Computed values

[r2SCAN+rVV10] otherwise adsorbate-free Si(001)(2×1), loss peak (mostly the Ge-H stretch of GeH bonded to three Si) in the infrared difference spectrum (after less before, reacting groups only, field normal to the surface, 20 cm-1 line width) of the step Cl* + H* → HCl(g) (at neighbouring atoms of two dimers in one row (Ge-Cl and Ge-H)), 2.4 nm² supercell (remark: the product may have lower forms): harm. freq. = 2107 1/cm